YMoB4 (Pbam) by r2SCAN -> shear modulus μ 200 GPa, Young's modulus E 460 GPa
CaHf3N4 (P6_3/mmc) by r2SCAN -> shear modulus μ 152 GPa, Young's modulus E 371 GPa
Co8AlO4(PO4)3F4 (P1) by r2SCAN+U -> shear modulus μ 51 GPa, Young's modulus E 136 GPa
CsZnF4 (P4/mmm) by r2SCAN -> shear modulus μ 26 GPa, Young's modulus E 66 GPa
Al2CS (I-42d) by r2SCAN+rVV10 -> shear modulus μ 74 GPa, Young's modulus E 186 GPa
kesterite-type Ag2ZnGeS4 by r2SCAN+rVV10 -> shear modulus μ 16 GPa, Young's modulus E 45 GPa
Ag2CdGeTe2S2 (C2) by r2SCAN+rVV10 -> shear modulus μ 14 GPa, Young's modulus E 39 GPa
La3Pd4Zn4 (Immm) by PBEsol -> shear modulus μ 22 GPa, Young's modulus E 60 GPa